{"formula": "tetragonal Th2SbN2", "sg": "I4/mmm, tetragonal", "xc": "r2SCAN", "Th 6d projected DOS at the Fermi level (states/eV per Th atom)": 0.043, "Th 5f projected DOS at the Fermi level (states/eV per Th atom)": 0.042, "Sb 5s projected DOS at the Fermi level (states/eV per Sb atom)": 0.012, "Sb 5p projected DOS at the Fermi level (states/eV per Sb atom)": 0.59, "N 2p projected DOS at the Fermi level (states/eV per N atom)": 0.033}
{"formula": "orthorhombic Ni2BaP4", "xc": "r2SCAN", "Ba 5d projected DOS at the Fermi level (states/eV per Ba atom)": 0.13, "Ni 3d projected DOS at the Fermi level (states/eV per Ni atom)": 0.37, "P 3p projected DOS at the Fermi level (states/eV per P atom)": 0.20}
{"formula": "orthorhombic PtNi2W", "sg": "Pnma, orthorhombic", "xc": "r2SCAN", "W 5d projected DOS at the Fermi level (states/eV per W atom)": 0.86, "Ni 3d projected DOS at the Fermi level (states/eV per Ni atom)": 0.45, "Pt 5d projected DOS at the Fermi level (states/eV per Pt atom)": 0.30}
{"formula": "Rh4ZnSi2", "sg": "P4/mmm", "xc": "r2SCAN", "Rh 4d projected DOS at the Fermi level (states/eV per Rh atom)": 0.38, "Zn 3d projected DOS at the Fermi level (states/eV per Zn atom)": 0.013, "Si 3p projected DOS at the Fermi level (states/eV per Si atom)": 0.16}
{"formula": "orthorhombic Cu4Pt3Ti4", "sg": "Immm, orthorhombic", "xc": "r2SCAN", "Ti 3d projected DOS at the Fermi level (states/eV per Ti atom)": 1.04, "Pt 5d projected DOS at the Fermi level (states/eV per Pt atom)": 0.21, "Cu 3d projected DOS at the Fermi level (states/eV per Cu atom)": 0.086}
{"formula": "cubic Co3Ge", "sg": "Fm-3m, cubic", "xc": "r2SCAN", "Co 3d projected DOS at the Fermi level (states/eV per Co atom)": 0.84, "Ge 4s projected DOS at the Fermi level (states/eV per Ge atom)": 0.056, "Ge 4p projected DOS at the Fermi level (states/eV per Ge atom)": 0.24}
{"formula": "Ga2GeSb", "sg": "I-42d", "xc": "r²SCAN+rVV10", "Ga 4s projected DOS at the Fermi level (states/eV per Ga atom)": 0.017, "Ga 4p projected DOS at the Fermi level (states/eV per Ga atom)": 0.31, "Ge 4s projected DOS at the Fermi level (states/eV per Ge atom)": 0.009, "Ge 4p projected DOS at the Fermi level (states/eV per Ge atom)": 0.67, "Sb 5s projected DOS at the Fermi level (states/eV per Sb atom)": 0.009, "Sb 5p projected DOS at the Fermi level (states/eV per Sb atom)": 0.54}
{"formula": "hexagonal Nb4GeC2N", "sg": "P-6m2, hexagonal", "xc": "r2SCAN", "Nb 4d projected DOS at the Fermi level (states/eV per Nb atom)": 0.60, "Ge 4s projected DOS at the Fermi level (states/eV per Ge atom)": 0.022, "Ge 4p projected DOS at the Fermi level (states/eV per Ge atom)": 0.39, "C 2p projected DOS at the Fermi level (states/eV per C atom)": 0.11, "N 2p projected DOS at the Fermi level (states/eV per N atom)": 0.13}